First-principles data

Task: estimate the r²SCAN result for Ag₃CoSr₄ (R-3m, no. 166) (remark: not the ground state).
Answer: bulk modulus B_0 30 GPa

Q: What does PET-OMat-S (machine-learned potential) give for RhAg3Cu4 (Pmm2)?
A: The bulk modulus B_0 is 125 GPa.

Q: What does PET-OMat-S (machine-learned potential) give for chalcopyrite AlAgTe₂?
A: The bulk modulus B_0 is 42 GPa.

Q: What does GGA-PBEsol give for ZnHg₂CdTe₄ (P-4m2, no. 115)?
A: The bulk modulus B_0 is 43 GPa.

Task: estimate the PET-OMat-S (machine-learned potential) result for Bi₂PtPdTm₂ (P-4m2, no. 115).
Answer: bulk modulus B_0 85 GPa

Q: What does PET-MAD-S 1.6 (machine-learned potential) give for VNbO₅ (P4/nmm, no. 129)?
A: The bulk modulus B_0 is 75 GPa.

Task: estimate the Stillinger-Weber (force field) result for Hg2Zn5S5Se2 (R3m).
Answer: bulk modulus B_0 81 GPa

Q: What does SevenNet-l3i5 (machine-learned potential) give for Sn₄P₅ (C2/m, no. 12) (remark: doubtful: it relaxed to a cell whose proportions differ from the given one's by over 8%)?
A: The bulk modulus B_0 is 47 GPa.

Task: estimate the PET-MAD-S 1.6 (machine-learned potential) result for U2Ta (P6/mmm).
Answer: bulk modulus B_0 112 GPa

Q: What does MACE-MPA-0 (machine-learned potential) give for BiCu₂NdO₂Se₂ (P4mm, no. 99)?
A: The bulk modulus B_0 is 78 GPa.

Q: What does HSE give for PdTiS₂ (P-6m2, no. 187)?
A: The bulk modulus B_0 is 98 GPa.

Task: estimate the SevenNet-l3i5 (machine-learned potential) result for TlNa₂PS₄ (I-42m, no. 121) (remark: doubtful: the cell is unstable against strain in DFT).
Answer: bulk modulus B_0 23 GPa